Calculated properties

Compound, Symmetry, Case, Theory, Remark, Result, measured
SrGaAl2As, P3m1, "substitutional cadmium impurity at the gallium site (Cd_{Ga}), substitution level 1/6", r2SCAN, -, unit-cell parameter a 4.243 Å; c lattice constant 7.611 Å; lattice volume change on a per-atom basis 1.351 %, -
ordered W0.2Mo0.8 (0 1 0) surface, Fmmm, d_slab = 6.6 Å, PET-OMAD-S (machine-learned potential), -, specific surface energy 3.17 J/m², -
SnGeBi2Sb2S8, R3m, -, LDA, doubtful: it includes the strain energy of another functional's geometry, E_f -0.37 eV per atom, -
ordered Zr0.4Ti0.6, Cm, "substitutional tantalum impurity at the titanium site (Ta_{Ti}) (site 2 of 6), substitution level 1/18", r2SCAN, "doubtful: the average over energy may be far from the value at the Fermi level itself, and can even change the other way", DOS within ~0.4 eV of E_F 1.134 states/eV per atom, -
GaB2As3, Imm2, -, PBE0@PBE, -, calculated E_gap 1.79 eV, -
Te, -, "(0001) film, about 12 Å thick, with S for the outermost Te", HSE03, doubtful: this k-mesh is coarse for a metal, WF 6.39 eV, -
Cd2AlGa3Se8, C2, -, r2SCAN, -, atomic volume 26.1 Å^3/atom, -
CdO, Fm-3m, "(110) surface, 8.3 Å film", PET-OMAD-S (machine-learned potential), -, specific surface energy 1.34 J/m², "CdO (Fm-3m): mean surface energy 0.5 J/m² (rough surface enthalpy from heat of dissolution of powder, heat of solution calorimetry)"
Fe2Co2PtNi3, P4mm, -, PBE, -, unit-cell parameter a 3.629 Å; c lattice constant 7.173 Å, -
KO3Br, R3m, "(11-20) surface, 18.1 Å film", PBEsol, -, conduction band minimum below the vacuum level 2.36 eV, -
Ge3Si, Cm, "Sb substituting for Ge (site 2 of 6), 1 in 24", GFN1-xTB (tight binding), -, calculated E_LUMO − E_HOMO 0.000 eV, -
KAlGeO4, P6_3, -, PBE, -, average electronic part of the relative permittivity 2.605; direction-averaged n(0) 1.614; signed birefringence (n_ε − n_ω) -0.014, -
CuCrS2, R3m, "(11-20) surface, 3.5 Å film", LDA+U, -, largest local spin magnetic moment μ_spin 3.243 μ_B, -
AlB2-type TaB2, P6/mmm, "neutral O interstitial, 24-atom cell, B-rich", r2SCAN, doubtful, energy of formation 2.40 eV, -
In2AlGa3N6, Cm, -, PBE, -, atomic volume 12.9 Å^3/atom, -
Mg2SnSiN4, Pm, -, PBEsol, -, excess enthalpy over a mechanical mixture of P3m1 MgSiN2 and P3m1 MgSnN2 -5.863 meV per atom, -
ordered Sc0.5Al0.5N (11-20) surface, R3m, d_slab = 4.8 Å, vdW-DF-cx, doubtful: it includes the strain energy of another functional's geometry, specific surface energy 1.99 J/m², -
WMoSTe3, P3m1, -, rev-vdW-DF2, -, unit-cell parameter a 3.441 Å; c lattice constant 13.61 Å, -
Bi2Sb2Se3Te3, Pm, "atomically thin sheet, 1 ML", PBE+D4, -, E_f -0.17 eV per atom, -
CoAgCu, P21/m, "(010) surface, 4.0 Å film", PBE, -, specific surface energy 1.29 J/m², -
Al3P2As (0 1 0) surface, Imm2, d_slab = 11.8 Å, HSE06@PBE, -, ionization energy 5.93 eV, -
PbZnTe2, P6_3mc, "atomically thin sheet, 3-layer slab", PBE+D3(BJ), -, average nearest-neighbor distance ⟨d_NN⟩ 2.762 Å; thickness between the outermost atoms 21.99 Å; average layer-to-layer distance 8.390 Å, -
4H-CdI2, P6_3mc, "atomically thin sheet, 2-layer slab", PBE+D3(BJ), -, conduction band minimum below the vacuum level 3.93 eV, -
Zn2STe, R3m, "(11-20) surface, 6.2 Å film", PBE, -, specific surface energy 0.24 J/m², -